1. hydroxylated monoclinic ZrO2(-111) surface (4.5 bridging OH/nm²), surface O atom (bonded to 3 Zr, and to Zr of the adsorbate; 0.8 Å below the adsorbate-free surface's top heavy atom) beside intact adsorbed Zr(NMe2)4, adsorption density 0.75 nm⁻²: r2SCAN on r2SCAN+rVV10 geometries (remark: a bond of the surface opens) net Bader charge of the oxygen atom in the ground state -1.36 e, Bader charge of O with the core hole (hole charge included) -0.84 e
2. monoclinic HfO2 (P21/c), Ti on Hf's site next to interstitial N, charge -1, on the O site with 3 Hf at 2.04 to 2.14 Å: DFT-r2SCAN Bader charge of one O atom 0.9 Å from the defect center -0.80 e, Bader charge of one O atom 2.2 Å from the defect center -1.23 e, Bader charge of one O atom 2.4 Å from the defect center -1.32 e, Bader charge of one Hf atom 2.5 Å from the defect center 2.61 e, Bader charge of one O atom 2.6 Å from the defect center -1.25 e, Bader charge of one O atom 2.7 Å from the defect center -1.33 e
3. alpha-Al2O3 (R-3c), Ga on Al's site next to Si on Al's site, charge -1: DFT-r2SCAN q_Bader(O) averaged over 3 atoms 4.6 Å from the defect center -1.67 e
4. A-type La2O3, titanium-on-lanthanum substitution, charge -1, atom: O with 3 La at 2.26 to 2.36 Å, 3.3 Å from the defect: DFT-r2SCAN (remark: the ground state's spin is unsure) net Bader charge on O in the ground state -1.34 e, Δq_Bader(O) relative to the pristine bulk 0.02 e
5. monoclinic Ga2O3, native oxygen interstitial neighboring an indium-on-gallium substitution, charge -2, on the O site with 3 Ga at 1.84 to 1.94 Å and the Ga site with 6 O at 1.94 to 2.07 Å, atom: O with 2 Ga at 1.93 to 1.95 Å, 1 In at 2.16 Å and 2 O at 2.40 to 2.46 Å, part of the defect: DFT-r2SCAN net Bader charge on O in the ground state -1.32 e